monoclinic RuCoWZr3Si3 (Pm, No. 6) / WC (remark: doubtful: it includes the strain energy of another functional's geometry) / mixing energy relative to Zr3WRu2Si3 and Zr3WCo2Si3 in the Amm2 structure -0.271 meV per atom